Computed values

## A15 Ti3Pt, Pt_Ti[0] center, 32-atom supercell, Ti-rich conditions
PBE results
E_form: 1.23 eV

## TiMoN2 [P-3m1], (10-10) surface, 9.9 Å film
PBE results
surface energy γ: 1.85 J m⁻²